Simulation summary

According to LAK on r2SCAN geometries, Si3Ge (P-4m2) with As on 6.25% of the Ge sites (7.5×10²⁰ cm⁻³) (ordered alloy, periodic array of neutral dopants, at the undoped r2SCAN lattice, no spin-orbit coupling) (remark: not checked against measurements) has a shift of the valence band edge on doping (aligned at the host's cores) of -0.059 eV, a spectral weight kept by the valence band edge of 99 %, a share of the valence band edge on As of 1.4 %, a shift of the conduction band edge on doping (aligned at the host's cores) of -0.117 eV, a spectral weight kept by the conduction band edge of 93 % and a share of the conduction band edge on As of 5.8 %.

According to LAK on r2SCAN geometries, InAs (F-43m) with 6.25% of the In atoms replaced by Zn (1.1×10²¹ cm⁻³) (periodically repeated neutral impurity, at the pure host's r2SCAN+rVV10 lattice constants, SOC not included) (remark: not checked against measurements) has a shift of the valence band edge on doping (aligned at the host's cores) of 0.100 eV, a spectral weight kept by the valence band edge of 99 %, a share of the valence band edge on Zn of 2.6 %, a shift of the conduction band edge on doping (aligned at the host's cores) of 0.090 eV, a spectral weight kept by the conduction band edge of 100 % and a share of the conduction band edge on Zn of 2.5 %.

According to LAK on r2SCAN geometries, Si3Ge (P-4m2) with B on 1.56% of the Ge sites (1.9×10²⁰ cm⁻³) (ordered alloy, periodic array of neutral dopants, at the undoped r2SCAN lattice, no spin-orbit coupling) (remark: not checked against measurements) has a shift of the valence band edge on doping (aligned at the host's cores) of 0.022 eV, a spectral weight kept by the valence band edge of 99 %, a share of the valence band edge on B of 0.8 %, a shift of the conduction band edge on doping (aligned at the host's cores) of 0.021 eV, a spectral weight kept by the conduction band edge of 99 % and a share of the conduction band edge on B of 0.2 %.

At the LAK on r2SCAN geometries level, heavily nitrogen-doped 3C-SiC (F-43m, doping concentration 1.8×10²¹ cm⁻³, 3.7% C-site substitution) (non-SOC calculation, ordered array of neutral impurities, host at its undoped r2SCAN lattice constants) (remark: not checked against measurements) shows a shift of the valence band edge on doping (aligned at the host's cores) of -0.074 eV, a spectral weight kept by the valence band edge of 96 %, a share of the valence band edge on N of 0.9 %, a shift of the conduction band edge on doping (aligned at the host's cores) of -0.122 eV, a spectral weight kept by the conduction band edge of 99 % and a share of the conduction band edge on N of 1.6 %.

At the r2SCAN level, Ge:Pb (Fd-3m, [Pb] = 6.8×10²⁰ cm⁻³, 1.56% of Ge sites) (periodic neutral impurities, r2SCAN lattice of the undoped host, spin-orbit coupling neglected, conduction band minimum taken at the L point) (remark: not checked against measurements) shows a shift of the valence band edge on doping (aligned at the host's cores) of 0.042 eV, a spectral weight kept by the valence band edge of 98 %, a share of the valence band edge on Pb of 2.7 %, a shift of the conduction band edge on doping (aligned at the host's cores) of 0.005 eV, a spectral weight kept by the conduction band edge of 98 % and a share of the conduction band edge on Pb of 1.4 %.

According to TASK on r2SCAN geometries, R3m-phase InGaZnO₄ doped on the Zn site at Zr/(Zr + Zn) = 11.1 at.% (1.4×10²¹ Zr atoms/cm³) (crystal with separate Ga and Zn layers, neutral dopants in a periodic supercell, undoped r2SCAN lattice parameters, without SOC) (remark: not checked against measurements) has a shift of the valence band edge on doping (aligned at the host's cores) of -0.218 eV, a spectral weight kept by the valence band edge of 68 %, a share of the valence band edge on Zr of 0.3 %, a shift of the conduction band edge on doping (aligned at the host's cores) of -0.126 eV, a spectral weight kept by the conduction band edge of 98 % and a share of the conduction band edge on Zr of 0.7 %.

At the LAK on r2SCAN geometries level, Ge (Fd-3m) with Te on 1.56% of the Ge sites (6.8×10²⁰ cm⁻³) (periodic array of neutral dopants, at the undoped r2SCAN lattice, no spin-orbit coupling, conduction band edge taken at L) (remark: not checked against measurements) shows a shift of the valence band edge on doping (aligned at the host's cores) of -0.095 eV, a spectral weight kept by the valence band edge of 98 %, a share of the valence band edge on Te of 2.4 %, a spin splitting of the valence band edge (minority minus majority) of 0.000 eV, a shift of the conduction band edge on doping (aligned at the host's cores) of -0.123 eV and a spectral weight kept by the conduction band edge of 92 %.

According to HSE06 on r2SCAN geometries, R3m-phase InGaZnO₄ doped on the In site at B/(B + In) = 25 at.% (3.1×10²¹ B atoms/cm³) (Ga and Zn on separate crystal planes, periodically arranged neutral dopants, cell fixed to the undoped r2SCAN one, site point group m, spin-orbit interaction omitted) (remark: not checked against measurements; the host is distorted throughout the cell) has a shift of the valence band edge on doping (aligned at the host's cores) of 0.032 eV, a spectral weight kept by the valence band edge of 77 %, a share of the valence band edge on B of 0.1 %, a shift of the conduction band edge on doping (aligned at the host's cores) of 0.211 eV, a spectral weight kept by the conduction band edge of 90 % and a share of the conduction band edge on B of 0.9 %.

According to TASK on r2SCAN geometries, the R3m phase of InGaZnO₄ with aluminum impurities occupying 6.25% of the gallium lattice sites (7.7×10²⁰ per cm³) (crystal with separate Ga and Zn layers, neutral dopants in a periodic supercell, undoped r2SCAN lattice parameters, without SOC) (remark: not checked against measurements) has a shift of the valence band edge on doping (aligned at the host's cores) of -0.006 eV, a spectral weight kept by the valence band edge of 100 %, a share of the valence band edge on Al of 0.0 %, a shift of the conduction band edge on doping (aligned at the host's cores) of 0.028 eV, a spectral weight kept by the conduction band edge of 100 % and a share of the conduction band edge on Al of 0.4 %.

At the TASK on r2SCAN geometries level, SnO2 (P42/mnm) with Ti on 3.12% of the Sn sites (8.6×10²⁰ cm⁻³) (periodic array of neutral dopants, at the undoped r2SCAN lattice, no spin-orbit coupling) (remark: not checked against measurements) shows a shift of the valence band edge on doping (aligned at the host's cores) of 0.028 eV, a spectral weight kept by the valence band edge of 99 %, a share of the valence band edge on Ti of 0.0 %, a shift of the conduction band edge on doping (aligned at the host's cores) of 0.107 eV, a spectral weight kept by the conduction band edge of 96 % and a share of the conduction band edge on Ti of 0.4 %.

According to TASK on r2SCAN geometries, Ti-doped SnO₂ (P42/mnm, 6.25% of Sn sites substituted, 1.7×10²¹ cm⁻³) (non-SOC calculation, ordered array of neutral impurities, host at its undoped r2SCAN lattice constants) (remark: not checked against measurements) has a shift of the valence band edge on doping (aligned at the host's cores) of 0.053 eV, a spectral weight kept by the valence band edge of 99 %, a share of the valence band edge on Ti of 0.0 %, a shift of the conduction band edge on doping (aligned at the host's cores) of 0.219 eV, a spectral weight kept by the conduction band edge of 92 % and a share of the conduction band edge on Ti of 1.2 %.

At the TASK on r2SCAN geometries level, R3m-phase InGaZnO₄ doped on the Ga site at Tl/(Tl + Ga) = 25 at.% (3.1×10²¹ Tl atoms/cm³) (crystal with separate Ga and Zn layers, neutral dopants in a periodic supercell, undoped r2SCAN lattice parameters, without SOC) (remark: not checked against measurements) shows a shift of the valence band edge on doping (aligned at the host's cores) of 0.033 eV, a spectral weight kept by the valence band edge of 94 %, a share of the valence band edge on Tl of 0.3 %, a shift of the conduction band edge on doping (aligned at the host's cores) of -0.517 eV, a spectral weight kept by the conduction band edge of 91 % and a share of the conduction band edge on Tl of 20 %.

At the HSE06 on r2SCAN geometries level, Ge:Ga (Fd-3m, [Ga] = 6.8×10²⁰ cm⁻³, 1.56% of Ge sites) (periodic neutral impurities, r2SCAN lattice of the undoped host, spin-orbit coupling neglected, conduction band minimum taken at the L point) (remark: not checked against measurements) shows a shift of the valence band edge on doping (aligned at the host's cores) of 0.105 eV, a spectral weight kept by the valence band edge of 98 %, a share of the valence band edge on Ga of 2.3 %, a shift of the conduction band edge on doping (aligned at the host's cores) of 0.057 eV, a spectral weight kept by the conduction band edge of 98 % and a share of the conduction band edge on Ga of 0.9 %.

According to LAK on r2SCAN+rVV10 geometries, P-substituted 2H-WS₂ (P63/mmc, 6.25% of the S sublattice, 2.3×10²¹ dopants/cm³) (bulk layered material, ordered neutral dopants, lattice constants fixed at pristine r2SCAN+rVV10 values, SOC neglected) (remark: not checked against measurements) has a shift of the valence band edge on doping (aligned at the host's cores) of 0.289 eV, a spectral weight kept by the valence band edge of 88 %, a share of the valence band edge on P of 9.4 %, a shift of the conduction band edge on doping (aligned at the host's cores) of 0.067 eV, a spectral weight kept by the conduction band edge of 94 % and a share of the conduction band edge on P of 0.7 %.

According to LAK on r2SCAN geometries, In-site-doped InAs (F-43m) with 5.6×10²⁰ C atoms per cm³ (3.12% of that sublattice) (periodically repeated neutral impurity, at the pure host's r2SCAN+rVV10 lattice constants, SOC not included) (remark: not checked against measurements; its carriers are neither clearly free nor bound) has a shift of the valence band edge on doping (aligned at the host's cores) of -0.022 eV, a spectral weight kept by the valence band edge of 94 % and a share of the valence band edge on C of 0.4 %.

According to r2SCAN, phosphorus-doped Si₃Ge (space group P-4m2) at a dopant concentration of 1.5×10²¹ cm⁻³ (12.5% of the germanium sites) (ordered-alloy model without spin-orbit coupling, periodic arrangement of neutral dopant atoms, undoped bulk r2SCAN cell dimensions) (remark: not checked against measurements) has a shift of the valence band edge on doping (aligned at the host's cores) of -0.116 eV, a spectral weight kept by the valence band edge of 96 %, a share of the valence band edge on P of 2.4 %, a shift of the conduction band edge on doping (aligned at the host's cores) of -0.136 eV, a spectral weight kept by the conduction band edge of 96 % and a share of the conduction band edge on P of 8.5 %.

At the HSE06 on r2SCAN geometries level, Ge (Fd-3m) with As on 0.781% of the Ge sites (3.4×10²⁰ cm⁻³) (periodic array of neutral dopants, at the undoped r2SCAN lattice, no spin-orbit coupling, conduction band edge taken at L) (remark: not checked against measurements) shows a shift of the valence band edge on doping (aligned at the host's cores) of -0.033 eV, a spectral weight kept by the valence band edge of 99 %, a share of the valence band edge on As of 0.6 %, a shift of the conduction band edge on doping (aligned at the host's cores) of -0.068 eV, a spectral weight kept by the conduction band edge of 96 % and a share of the conduction band edge on As of 1.3 %.

At the TASK on r2SCAN geometries level, SiGe (F-43m) with Sn on 0.926% of the Ge sites (2.2×10²⁰ cm⁻³) (ordered alloy, periodic array of neutral dopants, at the undoped r2SCAN lattice, no spin-orbit coupling) (remark: not checked against measurements) shows a shift of the valence band edge on doping (aligned at the host's cores) of 0.008 eV, a spectral weight kept by the valence band edge of 100 %, a share of the valence band edge on Sn of 0.9 %, a shift of the conduction band edge on doping (aligned at the host's cores) of 0.000 eV, a spectral weight kept by the conduction band edge of 100 % and a share of the conduction band edge on Sn of 0.5 %.

According to LAK on r2SCAN geometries, SnO2 (P42/mnm) with Sb on 6.25% of the Sn sites (1.7×10²¹ cm⁻³) (periodic array of neutral dopants, at the undoped r2SCAN lattice, no spin-orbit coupling) (remark: not checked against measurements) has a shift of the valence band edge on doping (aligned at the host's cores) of -0.064 eV, a spectral weight kept by the valence band edge of 98 %, a share of the valence band edge on Sb of 0.0 %, a shift of the conduction band edge on doping (aligned at the host's cores) of -0.266 eV, a spectral weight kept by the conduction band edge of 97 % and a share of the conduction band edge on Sb of 7.8 %.

According to TASK on r2SCAN geometries, heavily phosphorus-doped 3C-SiC (F-43m, doping concentration 3.0×10²¹ cm⁻³, 6.25% Si-site substitution) (non-SOC calculation, ordered array of neutral impurities, host at its undoped r2SCAN lattice constants) (remark: not checked against measurements) has a shift of the valence band edge on doping (aligned at the host's cores) of -0.103 eV, a spectral weight kept by the valence band edge of 98 %, a share of the valence band edge on P of 1.8 %, a shift of the conduction band edge on doping (aligned at the host's cores) of -0.165 eV, a spectral weight kept by the conduction band edge of 99 % and a share of the conduction band edge on P of 8.1 %.

According to HSE06 on r2SCAN geometries, Ge:Si (Fd-3m, [Si] = 8.1×10²⁰ cm⁻³, 1.85% of Ge sites) (periodic neutral impurities, r2SCAN lattice of the undoped host, spin-orbit coupling neglected, conduction band minimum taken at the L point) (remark: not checked against measurements) has a shift of the valence band edge on doping (aligned at the host's cores) of -0.012 eV, a spectral weight kept by the valence band edge of 100 %, a share of the valence band edge on Si of 1.1 %, a shift of the conduction band edge on doping (aligned at the host's cores) of 0.004 eV, a spectral weight kept by the conduction band edge of 100 % and a share of the conduction band edge on Si of 1.5 %.

According to LAK on r2SCAN geometries, crystalline Si₃Ge (P-4m2) with 3.8×10²⁰ cm⁻³ of Sn impurities at 3.12% Ge-site occupancy (ordered-alloy model without spin-orbit coupling, periodic arrangement of neutral dopant atoms, undoped bulk r2SCAN cell dimensions) (remark: not checked against measurements) has a shift of the valence band edge on doping (aligned at the host's cores) of 0.018 eV, a spectral weight kept by the valence band edge of 99 %, a share of the valence band edge on Sn of 2.3 %, a shift of the conduction band edge on doping (aligned at the host's cores) of -0.004 eV, a spectral weight kept by the conduction band edge of 99 % and a share of the conduction band edge on Sn of 1.3 %.

According to LAK on r2SCAN geometries, InGaZnO4 (R3m) with Zr on 11.1% of the Ga sites (1.4×10²¹ cm⁻³) (crystal with Ga and Zn in separate layers, periodic array of neutral dopants, at the undoped r2SCAN lattice, no spin-orbit coupling) (remark: not checked against measurements) has a shift of the valence band edge on doping (aligned at the host's cores) of -0.055 eV, a spectral weight kept by the valence band edge of 96 %, a share of the valence band edge on Zr of 0.2 %, a shift of the conduction band edge on doping (aligned at the host's cores) of 0.074 eV, a spectral weight kept by the conduction band edge of 96 % and a share of the conduction band edge on Zr of 0.9 %.

At the HSE06 on r2SCAN geometries level, InGaZnO4 (R3m) with Nb on 11.1% of the Ga sites (1.4×10²¹ cm⁻³) (crystal with Ga and Zn in separate layers, periodic array of neutral dopants, at the undoped r2SCAN lattice, site symmetry m, no spin-orbit coupling) (remark: not checked against measurements; another form is close in energy, and other methods may prefer it) shows a shift of the valence band edge on doping (aligned at the host's cores) of -0.061 eV, a spectral weight kept by the valence band edge of 94 %, a share of the valence band edge on Nb of 0.3 %, a spin splitting of the valence band edge (minority minus majority) of 0.009 eV, a shift of the conduction band edge on doping (aligned at the host's cores) of -0.087 eV and a spectral weight kept by the conduction band edge of 96 %.

According to LAK on r2SCAN geometries, SnO₂:Sb (P42/mnm, 2.08% of Sn sites, [Sb] = 5.7×10²⁰ cm⁻³) (non-SOC calculation, ordered array of neutral impurities, host at its undoped r2SCAN lattice constants) (remark: not checked against measurements) has a shift of the valence band edge on doping (aligned at the host's cores) of -0.021 eV, a spectral weight kept by the valence band edge of 98 %, a share of the valence band edge on Sb of 0.0 %, a shift of the conduction band edge on doping (aligned at the host's cores) of -0.101 eV, a spectral weight kept by the conduction band edge of 98 % and a share of the conduction band edge on Sb of 3.2 %.

At the r2SCAN level, Si₃Ge (P-4m2) doped with 3.8×10²⁰ cm⁻³ phosphorus (3.12% of the Ge sites) (ordered-alloy model without spin-orbit coupling, periodic arrangement of neutral dopant atoms, undoped bulk r2SCAN cell dimensions) (remark: not checked against measurements) shows a shift of the valence band edge on doping (aligned at the host's cores) of -0.027 eV, a spectral weight kept by the valence band edge of 98 %, a share of the valence band edge on P of 0.5 %, a shift of the conduction band edge on doping (aligned at the host's cores) of -0.063 eV, a spectral weight kept by the conduction band edge of 95 % and a share of the conduction band edge on P of 4.4 %.

According to TASK on r2SCAN geometries, Si:Pb (Fd-3m, [Pb] = 7.7×10²⁰ cm⁻³, 1.56% of Si sites) (non-SOC calculation, ordered array of neutral impurities, host at its undoped r2SCAN lattice constants) (remark: not checked against measurements) has a shift of the valence band edge on doping (aligned at the host's cores) of 0.068 eV, a spectral weight kept by the valence band edge of 95 %, a share of the valence band edge on Pb of 5.2 %, a shift of the conduction band edge on doping (aligned at the host's cores) of -0.014 eV, a spectral weight kept by the conduction band edge of 93 % and a share of the conduction band edge on Pb of 2.9 %.

According to LAK on r2SCAN geometries, As-site-doped InAs (F-43m) with 5.6×10²⁰ Si atoms per cm³ (3.12% of that sublattice) (periodically repeated neutral impurity, at the pure host's r2SCAN+rVV10 lattice constants, SOC not included) (remark: not checked against measurements) has a shift of the valence band edge on doping (aligned at the host's cores) of 0.096 eV, a spectral weight kept by the valence band edge of 95 %, a share of the valence band edge on Si of 4.2 %, a shift of the conduction band edge on doping (aligned at the host's cores) of 0.095 eV, a spectral weight kept by the conduction band edge of 98 % and a share of the conduction band edge on Si of 1.1 %.

At the HSE06 on r2SCAN geometries level, P-doped 4H-SiC (P6₃mc, 1.56% of C sites substituted, 7.6×10²⁰ cm⁻³) (r2SCAN cell dimensions of the dopant-free crystal, periodic neutral dopants, h site 4-fold coordinated by Si, local point group 3m, spin-orbit effects excluded) (remark: not checked against measurements; another form is close in energy, and other methods may prefer it) shows a shift of the valence band edge on doping (aligned at the host's cores) of -0.002 eV, a spectral weight kept by the valence band edge of 98 %, a share of the valence band edge on P of 2.4 %, a shift of the conduction band edge on doping (aligned at the host's cores) of -0.099 eV, a spectral weight kept by the conduction band edge of 94 % and a share of the conduction band edge on P of 1.8 %.

According to TASK on r2SCAN geometries, Fd-3m Ge with [Si_Ge] = 1.4×10²¹ cm⁻³ (3.12% of lattice sites) (periodic neutral impurities, r2SCAN lattice of the undoped host, spin-orbit coupling neglected, conduction band minimum taken at the L point) (remark: not checked against measurements) has a shift of the valence band edge on doping (aligned at the host's cores) of -0.019 eV, a spectral weight kept by the valence band edge of 100 %, a share of the valence band edge on Si of 1.9 %, a shift of the conduction band edge on doping (aligned at the host's cores) of 0.009 eV, a spectral weight kept by the conduction band edge of 99 % and a share of the conduction band edge on Si of 2.6 %.

At the HSE06 on r2SCAN geometries level, InGaZnO4 (R3m) with Ti on 25% of the In sites (3.1×10²¹ cm⁻³) (crystal with Ga and Zn in separate layers, periodic array of neutral dopants, at the undoped r2SCAN lattice, no spin-orbit coupling) (remark: not checked against measurements) shows a shift of the valence band edge on doping (aligned at the host's cores) of 0.014 eV, a spectral weight kept by the valence band edge of 98 %, a share of the valence band edge on Ti of 0.1 %, a spin splitting of the valence band edge (minority minus majority) of 0.000 eV, a shift of the conduction band edge on doping (aligned at the host's cores) of 0.303 eV and a spectral weight kept by the conduction band edge of 89 %.

According to LAK on r2SCAN geometries, heavily bismuth-doped 3C-SiC (F-43m, doping concentration 3.0×10²¹ cm⁻³, 6.25% Si-site substitution) (non-SOC calculation, ordered array of neutral impurities, host at its undoped r2SCAN lattice constants) (remark: not checked against measurements) has a shift of the valence band edge on doping (aligned at the host's cores) of -0.101 eV, a spectral weight kept by the valence band edge of 91 %, a share of the valence band edge on Bi of 3.6 %, a shift of the conduction band edge on doping (aligned at the host's cores) of -0.150 eV, a spectral weight kept by the conduction band edge of 94 % and a share of the conduction band edge on Bi of 9.2 %.